Computed values

L10 MnGa (P4/mmm), spins ferromagnetic by DFT-PBEsol => lattice constant a 2.672 Å, c 3.575 Å, ρ 8.110 g/cm^3, average nearest-neighbor distance 2.601 Å
Li2Sr2CTe (Pmn21), -0.8% uniaxial strain along [100] by DFT-PBEsol => lattice constant a 4.077 Å, unit cell dimension b 7.522 Å, c 8.491 Å, ρ 4.192 g/cm^3, average nearest-neighbor distance 2.524 Å, shortest Te–neighbor distance in the first coordination shell 2.765 Å
Sr2ZrTiO6 (Amm2, No. 38) by DFT-PBEsol => lattice constant a 7.941 Å, unit cell dimension b 5.729 Å, c 5.792 Å, ρ 5.171 g/cm^3, average nearest-neighbor distance 2.063 Å
rutile GeO2 (P42/mnm), at 7.5 GPa by DFT-PBEsol => lattice constant a 4.370 Å, c 2.872 Å, ρ 6.335 g/cm^3, average nearest-neighbor distance 1.874 Å, shortest O–neighbor distance in the first coordination shell 1.874 Å, maximum first-shell bond length around oxygen 1.886 Å; vs measured: GeO2 (argutite (tetragonal), P42/mnm) at ambient pressure: a = 4.395, c = 2.852 Å; GeO2 (tetragonal, P42/mnm) at ambient pressure: density 6.24 g/cm³
gallium monophosphide (GaP) (R-3m, No. 166), +2.4% isotropic strain within the (0001) plane by DFT-PBEsol => lattice constant a 3.920 Å, c 18.93 Å, ρ 3.983 g/cm^3, average nearest-neighbor distance 2.309 Å, shortest P–neighbor distance in the first coordination shell 2.210 Å, maximum first-shell bond length around phosphorus 2.408 Å; vs measured: unstrained GaP (F-43m): density 4.13 g/cm³ (theoretical density)
Hf2Ti2CN3 (R-3m, No. 166) by DFT-PBE => lattice constant a 3.150 Å, c 30.44 Å, ρ 9.651 g/cm^3, average nearest-neighbor distance 2.205 Å, shortest Ti–neighbor distance in the first coordination shell 2.151 Å, maximum first-shell bond length around titanium 2.206 Å
MgZn5O6 (P3m1, No. 156), +2% isotropic strain within the (0001) plane by DFT-PBE => lattice constant a 3.357 Å, c 15.51 Å, ρ 4.906 g/cm^3, average nearest-neighbor distance 2.017 Å, shortest Mg–neighbor distance in the first coordination shell 2.006 Å, maximum first-shell bond length around magnesium 2.008 Å
SbCoS3 (P4mm), at 5 GPa by DFT-PBEsol => lattice constant a 4.128 Å, c 5.103 Å, ρ 5.288 g/cm^3, average nearest-neighbor distance 2.241 Å, shortest Sb–neighbor distance in the first coordination shell 2.660 Å, maximum first-shell bond length around antimony 2.660 Å
Zn8S7Se (P3m1) by DFT-PBEsol => lattice constant a 3.811 Å, c 24.97 Å, ρ 4.371 g/cm^3, average nearest-neighbor distance 2.327 Å
RbSrVO4 (P212121) by PBE+U => lattice constant a 5.991 Å, unit cell dimension b 7.709 Å, c 10.18 Å
MgCo6Ge3Si3 (P-6m2), +1.2% biaxial strain in the (0001) plane by DFT-PBE => lattice constant a 5.054 Å, c 7.498 Å, ρ 6.807 g/cm^3, average nearest-neighbor distance 2.380 Å, shortest Ge–neighbor distance in the first coordination shell 2.412 Å, maximum first-shell bond length around germanium 2.621 Å
FeCo2NiB4 (Pm, No. 6) by DFT-PBEsol => lattice constant a 3.900 Å, unit cell dimension b 3.052 Å, c 5.107 Å, ρ 7.529 g/cm^3, average nearest-neighbor distance 1.953 Å, ∠(a, c) of the conventional cell 90.71 deg